Calculated properties

Q: What does rMS-RPBEl give for LaNi$_{2}$S$_{4}$ (No. 88)?
A: The largest spin moment on one atom is 0.460 μB.

Q: What does mBJ give for MgMnMo$_{2}$O$_{8}$ (No. 3) (under biaxial strain of +1% in the (010) plane)?
A: The largest spin moment on one atom is 4.457 μB.

Q: What does optPBE-vdW give for Cu$_{2}$MnSiS$_{3}$Se (No. 8)?
A: The largest spin moment on one atom is 4.172 μB.

Q: What does WC give for NiC2O4 (P21/c)?
A: The largest spin moment on one atom is 1.547 μB.

Task: estimate the GGA-PBEsol result for Hf$_{5}$Co$_{4}$Ge (No. 123) (remark: doubtful).
Answer: largest spin moment on one atom 0.505 μB

As measured, Cr2TeO6 (P42/mnm) has an ordered moment of 2.45 μB (for Cr, 4.2 K).
Q: What does WC give for Cr$_{2}$TeO$_{6}$ (No. 136) (ferromagnetic)?
A: The largest spin moment on one atom is 2.352 μB.

Task: estimate the HSE result for Cs$_{2}$CuSnTeSe$_{3}$ (No. 8).
Answer: largest spin moment on one atom 0.284 μB

Q: What does rVV10 give for C$_{10}$H$_{14}$N$_{4}$NiO$_{10}$ (No. 2) (pressurized to 2 GPa)?
A: The largest spin moment on one atom is 1.597 μB.

Q: What does r2SCAN+D3(BJ) give for BaVI4 (P2/m) (spins parallel)?
A: The largest spin moment on one atom is 2.566 μB.

Q: What does r2SCAN+rVV10 give for MnAl$_{2}$TiO$_{6}$ (No. 146) (remark: not the ground state)?
A: The largest spin moment on one atom is 4.205 μB.

Q: What does GGA-PBEsol give for CrAl (Fd-3m)?
A: The largest spin moment on one atom is 1.351 μB, the magnetocrystalline anisotropy (positive for an easy axis) is 0.000 meV/atom, the magnetocrystalline anisotropy per volume (positive for an easy axis) is 0.000 MJ/m³ and the orbital moment of the most magnetic element is -0.004 μB.

Q: What does r²SCAN give for CsReF$_{6}$ (No. 148)?
A: The largest spin moment on one atom is 1.682 μB.